Crystal & Space group & Functional & Formation energy [eV/atom] \\
\hline
monoclinic Co2W & #12 & DFT-PBEsol & 0.0 \\